First-principles data

formula	system	method	⁶⁹Ga quadrupole coupling constant [MHz]	Voronoi atomic spin population ρ [electrons]
gallium nitride	Ga monovacancy, charge 0, spin 3/2, about C3v symmetry, nucleus: Ga with 4 N at 1.95 to 1.96 Å, 3.56 Å from the atom with the most spin, mean of 3 alike	DD-PBE0 on HSE06 geometries	2.38	-0.001